{"formula": "BaCaTa2O6", "sg": "No. 123", "case": "at 10 GPa", "xc": "SevenNet-l3i5 (machine-learned potential)", "volume [Å³ per atom]": 12.9}